Calculated properties

transition-state theory on rev-vdW-DF2//r2SCAN+rVV10 gives MoOCl4 adsorbed on (101) surface of α-cristobalite SiO2 with 4.9 single Si-OH groups per nm² (1.63 nm² supercell) (remark: not checked against measurements) a Arrhenius activation energy of molecular desorption (250 °C) of 0.65 eV, a log10 of the rate constant of molecular desorption in s⁻¹ (150 °C) of 9.6, a log10 of the rate constant of molecular desorption in s⁻¹ (250 °C) of 11.1, a log10 of the rate constant of molecular desorption in s⁻¹ (350 °C) of 12.1 and a log10 of the rate constant of molecular desorption in s⁻¹ (450 °C) of 12.8.